Computed values

1. tetragonal Mg2TeH2 (I4/mmm, #139): r2SCAN average DOS within approximately ±0.2 eV of the Fermi level 0.116 states/eV per atom
2. PdCoO2 delafossite: HSE12s average DOS within approximately ±0.2 eV of the Fermi level 0.071 states/eV per atom
3. hexagonal hafnium monosulfide (P63/mmc, #194), at the lattice parameters of TiS: PBEsol average DOS within approximately ±0.2 eV of the Fermi level 0.358 states/eV per atom, average electron speed at the Fermi level 4.877 10⁵ m/s
4. orthorhombic CaZn2GaAl (Imm2, #44): HSE12+SOC average DOS within approximately ±0.2 eV of the Fermi level 0.290 states/eV per atom
5. tetragonal CaCrMnP2 (I-4m2, #119), +3% equibiaxial strain in (100): SCAN+rVV10 average DOS within approximately ±0.2 eV of the Fermi level 0.482 states/eV per atom, degree of spin polarisation around EF -30.67 %, maximum atom-resolved spin moment 2.242 Bohr magnetons
6. orthorhombic Ga2NSb (Pmc21, #26), at a pressure of 4 GPa: SOGGA average DOS within approximately ±0.2 eV of the Fermi level 0.232 states/eV per atom
7. Ti3Au (P4/mmm), -1% biaxial strain in the (001) plane: WC average DOS within approximately ±0.2 eV of the Fermi level 1.056 states/eV per atom, average electron speed at the Fermi level 1.994 10⁵ m/s
8. Ga3NPSb (P3m1), at 8 GPa: mBEEF (remark: doubtful) average DOS within approximately ±0.2 eV of the Fermi level 0.145 states/eV per atom
9. trigonal ZrPt2SSe5 (P3m1, #156): r2SCAN+D3(BJ) average DOS within approximately ±0.2 eV of the Fermi level 0.100 states/eV per atom
10. tetragonal Lu2ZrRh (P4/mmm, #123): LDA average DOS within approximately ±0.2 eV of the Fermi level 1.065 states/eV per atom, average electron speed at the Fermi level 2.801 10⁵ m/s
11. rhombohedral Ga3Al2AsSb4 (R3m, #160): LDA average DOS within approximately ±0.2 eV of the Fermi level 0.040 states/eV per atom
12. tetragonal Y2LuGaN (P4/mmm, #123), at the lattice parameters of Y2ScGaN: PBEsol average DOS within approximately ±0.2 eV of the Fermi level 0.359 states/eV per atom, ħω_p (directional average) 3.443 eV, in-plane Drude plasma frequency 3.517 eV, unscreened plasma frequency along c 3.290 eV, ⟨ρλ⟩ (orientational average) 20.63 10⁻¹⁶ Ω m², resistivity–mean free path product in the basal plane 19.80 10⁻¹⁶ Ω m²
13. tetragonal La2Co4ZnGe3 (P-4m2, #115): HSE06 average DOS within approximately ±0.2 eV of the Fermi level 0.609 states/eV per atom
14. hexagonal Mo2P3 (P-6m2, #187), under biaxial strain of +2.25% in the (0001) plane, other dimensions fixed: revTPSS average DOS within approximately ±0.2 eV of the Fermi level 0.233 states/eV per atom, strain energy Es 15.80 meV per atom, mean in-plane normal stress in the tension-positive convention 7.072 GPa
15. cubic HfZrMoCu (F-43m, #216), at the lattice parameters of HfZrMoIr: HSE06 average DOS within approximately ±0.2 eV of the Fermi level 0.578 states/eV per atom, average electron speed at the Fermi level 4.739 10⁵ m/s
16. hexagonal lanthanum disilicide (P63mc, #186): r2SCAN average DOS within approximately ±0.2 eV of the Fermi level 0.516 states/eV per atom, ħω_p (directional average) 4.472 eV, in-plane Drude plasma frequency 4.826 eV, unscreened plasma frequency along c 3.664 eV, ⟨ρλ⟩ (orientational average) 15.38 10⁻¹⁶ Ω m², resistivity–mean free path product in the basal plane 13.36 10⁻¹⁶ Ω m²
17. cubic Zr3NbN4 (Pm-3m, #221), at the lattice parameters of Ti3NbN4: HSE06 average DOS within approximately ±0.2 eV of the Fermi level 0.258 states/eV per atom
18. hexagonal Gd2Ni2GeSi (P-6m2, #187): r2SCAN average DOS within approximately ±0.2 eV of the Fermi level 0.958 states/eV per atom, degree of spin polarisation around EF -14.41 %, GH 35.29 GPa, Hill Young's modulus EH 95.02 GPa, elastic stiffness constant C11 172.0 GPa, elastic stiffness constant C12 99.67 GPa
19. tetragonal TaIrRhIn (I-4m2, #119): r2SCAN-L average DOS within approximately ±0.2 eV of the Fermi level 0.435 states/eV per atom, average electron speed at the Fermi level 2.673 10⁵ m/s
20. tetragonal Cd4SnS5 (I4/mmm, #139), at the lattice parameters of Pb4SnS5: HSEsol average DOS within approximately ±0.2 eV of the Fermi level 0.059 states/eV per atom
21. Ba2BiSb2 (Immm): TM average DOS within approximately ±0.2 eV of the Fermi level 0.439 states/eV per atom
22. tetragonal BaMg2Cu2 (I4/mmm, #139): MS1 average DOS within approximately ±0.2 eV of the Fermi level 0.525 states/eV per atom
23. Ti2RuSi2 (P4/mbm): MS-B86bl average DOS within approximately ±0.2 eV of the Fermi level 0.564 states/eV per atom
24. hexagonal Ru5Cu3 (P-6m2, #187): PBEsol+SOC average DOS within approximately ±0.2 eV of the Fermi level 0.721 states/eV per atom
25. trigonal Hf2C (P-31m, #162), at the lattice parameters of Nb2C: HSE06 average DOS within approximately ±0.2 eV of the Fermi level 0.601 states/eV per atom
26. CuMgAs (P63mc): PBEsol average DOS within approximately ±0.2 eV of the Fermi level 0.094 states/eV per atom, GH 23.66 GPa, Hill Young's modulus EH 63.00 GPa, elastic stiffness constant C11 150.9 GPa, elastic stiffness constant C12 44.68 GPa, elastic stiffness constant C13 27.89 GPa
27. tetragonal HfZr2Ag (P4/mmm, #123): HSE06 average DOS within approximately ±0.2 eV of the Fermi level 0.631 states/eV per atom, average electron speed at the Fermi level 2.976 10⁵ m/s
28. tetragonal LaMo2Sn2C (P4/mmm, #123): vdW-DF3-opt2 average DOS within approximately ±0.2 eV of the Fermi level 0.662 states/eV per atom
29. tetragonal TaSiAs (P4/nmm, #129): r2SCAN average DOS within approximately ±0.2 eV of the Fermi level 0.235 states/eV per atom, ħω_p (directional average) 2.735 eV, in-plane Drude plasma frequency 2.547 eV, unscreened plasma frequency along c 3.077 eV, ⟨ρλ⟩ (orientational average) 32.17 10⁻¹⁶ Ω m², resistivity–mean free path product in the basal plane 34.55 10⁻¹⁶ Ω m²
30. tetragonal TaTi4C5 (I4/m, #87): r2SCAN average DOS within approximately ±0.2 eV of the Fermi level 0.200 states/eV per atom
31. B2 TiCo (Pm-3m, #221), shear strain of +6.75% between the [001] and [110] directions: r2SCAN average DOS within approximately ±0.2 eV of the Fermi level 0.615 states/eV per atom, average electron speed at the Fermi level 4.135 10⁵ m/s, degree of spin polarisation around EF 65.91 %, maximum atom-resolved spin moment 1.373 Bohr magnetons, strain energy Es 17.26 meV per atom, shear stress component 6.074 GPa
32. Y3Co2Ga (P4/mmm), -0.75% biaxial strain in the (001) plane: LDA (VWN) average DOS within approximately ±0.2 eV of the Fermi level 0.669 states/eV per atom, degree of spin polarisation around EF 3.99 %, maximum atom-resolved spin moment 0.571 Bohr magnetons